DFT results

optB88-vdW run on CaMg2Te3 (Cmcm) (remark: doubtful: it includes the strain energy of another functional's geometry) finished: energy of mixing from MgTe and CaTe in the P63mc structure = 63.99 meV/atom